{"formula": "(2×1)-reconstructed Si(100) surface with each dimer atom capped by a single H", "case": "band of the Si-Si stretch of Si bonded to three C and Si (mixed with the motion of the slab's own bonds; one mode per cell) at the reacting site after the step Si-H* + SiMe3Cl → Si-SiMe3* + HCl, A_cell = 1.2 nm²", "xc": "PBEsol", "remark": "the product may have lower forms; less sure, as it couples to atoms that were held", "harmonic frequency [1/cm]": 428}
{"formula": "amorphous SiO2 with a surface OH density of 4.1 nm⁻²", "case": "band of the O-H stretch of hydrogen-bonded OH bonded to Si (one mode per cell) at the reacting site after the step O-H* + O-HfCl3* → (O)2HfCl2* + HCl (earlier: HfCl4 binds at O-H and loses Cl as HCl), A_cell = 1.5 nm²", "xc": "r2SCAN+rVV10", "remark": "such values missed their lab check in r2SCAN+rVV10; one small patch, and a learned potential made the glass; the product may have lower forms", "harmonic frequency [1/cm]": 3565, "harmonic wavenumber with deuterium substituted for hydrogen [1/cm]": 2600}
{"formula": "β-Si3N4(0001) with surface densities of 6.0 nm⁻² for NH2 and 6.0 nm⁻² for NH", "case": "band of the N-H stretch of weakly hydrogen-bonded NH bonded to two Si (one mode per cell) at the reacting site after the step N-H* + MoF6 → N-MoF5* + HF, A_cell = 1.5 nm²", "xc": "rev-vdW-DF2", "remark": "such values missed their lab check in r2SCAN+rVV10; the product may have lower forms", "harmonic frequency [1/cm]": 3353}